Simulation summary

* WSi₂(112) surface reaction SiH₃Cl* → SiH₃* + Cl* (tetragonal structure, Si-terminated slab, 8.0 at./nm² of preadsorbed Cl), 1.24 nm² cell: r²SCAN+rVV10//rev-vdW-DF2 (remark: the same calculation in rev-vdW-DF2 missed its lab check on clean surfaces' barriers; the layer has a lower arrangement that the search missed; the surface itself rearranges; may include a further rebuilding of the surface) energy of the transition state relative to the gas-phase reactant 1.83 eV, energy of the transition state less that on the clean surface, both relative to the gas 1.86 eV
* aqueous-phase oxidation of the Ge-Ge bond of Ge(GeH₃)₃-GeH₃ (Ge cluster model) by H₂O₂ + HF, 3 further explicit waters, etchant at 1 mol/L, its parts already together, one-step oxidation: ωB97M-V/C-PCM//B3LYP-D4 (remark: this method missed its lab check; the change with temperature is unreliable; B3LYP-D4 and ωB97M-V disagree, so the saddle may be misplaced; probably too high, as this functional overestimates saddles with a long O-O bond; ωB97M-V's barriers for Ge and SiGe are far above those from measured etch rates) log10 of the Eyring rate per bond in s⁻¹ (80 °C, 1 mol/L of preassociated etchant) -14.4
* corundum (Al₂O₃), defect pair of a substitutional N impurity at the O site and a substitutional Zn impurity at the Al site, charge +1, spin 1/2, about C1 symmetry: hybrid DFT (HSE06) (remark: this charge is never the stable one) net spin on all the Al atoms 0.02 electrons, net spin on all the N atoms 0.72 electrons, net spin on all the O atoms 0.25 electrons, net spin on all the Zn atoms 0.02 electrons
* bixbyite In₂O₃ (space group Ia-3), defect pair of a substitutional Ga impurity at the In site and a substitutional N impurity at the O site, charge +2, C1 symmetry, local vibrational mode: the highest of 2, mainly a stretch of O-N: RPBE at r²SCAN's lattice (remark: its lab check passed, but had no case like this) harmonic wavenumber 1041 cm-1
* an extra Sn atom in hydrogenated amorphous silicon, with 10% H, charge 0, mean over cells' lowest sites: DD-PBE0 on r²SCAN geometries (remark: not checked against measurements; a learned potential made the glass; the glass settled further in some cells) solution energy (against a free Sn atom) -2.69 eV
* product complex (PC) for the ligand exchange TiH₂Cl₂(g) + SiH₄(g) → TiH₃Cl(g) + SiH₃Cl(g), singlet: ωB97X-D3(BJ) Si-Cl distance (bond that the reaction forms) 2.10 Å, Si-Cl Mayer bond order (bond that the reaction forms) 0.98
* Ta (space group Im-3m), Cl on an interstitial site at the 1/2⟨111⟩ dislocation of screw character, Burgers vector 1/2⟨111⟩, line along ⟨111⟩, one defect per 8.5 Å of line: DFT (PBEsol) distance from Cl to its nearest atom (in the bulk) 2.21 Å, Löwdin charge of Cl (in the bulk) 0.56 e
* Wulff shape of monoclinic (P21/c) Hf0.5Zr0.5O2, with water at a chemical potential of -1.5 eV from a free molecule's energy at 0 K, built from the faces (-101), (-111), (001), (010), (011), (100), (101), (110), (111): r²SCAN+rVV10 (remark: not checked against measurements) area share of the (111) faces 20 %
* clean silicon (100) surface with p(2×2) dimer buckling, band of the antisymmetric Si-C stretch of CH3 bonded to Si (mixed with the rock of CH3 bonded to Si; the lower in wavenumber of 2 such; one mode per cell) at the reacting site after the step SiMe3Cl → SiMe3* + Cl*, 1.2 nm² cell: rev-vdW-DF2 (remark: the product may have lower forms) harmonic wavenumber 675 cm-1
* Mo₃Si (space group Pm-3n), substitutional Sb impurity at the Si site: DFT (r2SCAN) Bader charge of Sb -0.57 e, magnetic moment of Sb 0 μB, relaxation volume 7.9 Å³, shortest Sb-Mo distance 2.80 Å
* (In, Y) co-doped layered hexagonal AlN with 4.17% In and 4.17% Y on the cation sites, layers held flat, stress-free, one quasi-random Al44In2Y2N48 cell: r²SCAN+rVV10 mean Bader charge of Al 2.52 e, mean Bader charge of In 1.64 e, mean Bader charge of Y 1.96 e, mean Bader charge of N -2.46 e
* TS(RhCl₃ + Si₂H₆ → Rh(SiH₃)₂Cl₃, gas-phase oxidative addition), triplet path, step 2 of 2: ωB97X-D3(BJ) Si-Si distance (bond that the reaction breaks) 2.54 Å, Si-Si Mayer bond order (bond that the reaction breaks) 0.48, Rh-Si distance (shorter bond that the reaction forms) 2.36 Å, Rh-Si Mayer bond order (shorter bond that the reaction forms) 0.67, Rh-Si distance (longer bond that the reaction forms) 2.45 Å, Rh-Si Mayer bond order (longer bond that the reaction forms) 0.65